{"formula": "ZnIn2GeN4", "sg": "Pmn21", "case": "(110) surface", "xc": "r²SCAN", "remark": "on (110), O nearest to In, H to N", "barrier to splitting adsorbed H2O in the try's functional [eV]": 0.01, "transition-state energy for splitting H2O in the try's functional [eV]": -1.38}